Computed values

HSE06 predicts that the (110) surface of NV in I41md, tetragonal (5.6 Å slab) has a calculated Eg of 0.9 eV. Measurements on bulk NV (NaCl type, Fm-3m) find a band gap of 0 eV (a metal, no gap). PBEsol predicts that As3FePSi4 in P1, triclinic has a calculated Eg of 0.9 eV. r2SCAN+D3(BJ) predicts that a 2D form of 1T-S2Ta in P-3m1, trigonal (number of layers: 2) has a calculated Eg of 0.0 eV. LDA predicts that the (100) surface of Cu2MnNi in I4/mmm, tetragonal (7.0 Å slab) has a calculated Eg of 0.0 eV. HSE06 gives the (001) surface of BaSe2Zn in Pnma, orthorhombic (22.8 Å slab) a calculated Eg of 2.6 eV. HSE06 gives the (110) surface of ordered Zr0.8Ti0.2Zn in P4/mmm, tetragonal (4.6 Å slab) a calculated Eg of 0.0 eV. WC gives B-Ta2O5 in C2/c a calculated Eg of 3.2 eV. Experiment gives Ta2O5 (phase not stated) a band gap of 4.0 eV (n-type). r2SCAN gives AuLaSiZn2 in Imm2, orthorhombic a calculated Eg of 0.0 eV. sX-LDA gives ordered Cd0.8Zn0.2Se0.4Te0.6 in Imm2, orthorhombic a calculated Eg of 1.1 eV. r2SCAN gives Mn5RbS8 in C2/m, monoclinic a calculated Eg of 0.0 eV. rev-vdW-DF2 predicts that a film, in (100) orientation, of Au3BaGe (~12 Å thick, indexed on the ordered crystal's axes, outermost Au replaced by Ag) has a calculated Eg of 0.0 eV. HSE06 gives the (101) surface of W3B2 in P4/mbm (7.0 Å film) a calculated Eg of 0.0 eV. r2SCAN gives Ca2Ir3Rh in R-3m, rhombohedral a calculated Eg of 0.0 eV. LDA gives the (11-20) surface of I2KTl in R-3m, rhombohedral (7.4 Å slab) a calculated Eg of 2.3 eV. HSE06 predicts that ordered Mg0.5Zn0.5Te in Pna21, orthorhombic has a calculated Eg of 2.7 eV. HSE06 gives In2Mg in C2/c, monoclinic a calculated Eg of 0.0 eV.